Calculated properties

FeZnTe2 (space group P-4m2, #115) (+2.4% [110] uniaxial strain) was studied in rev-vdW-DF2, where its cell volume per atom equals 25.0 Å³ per atom.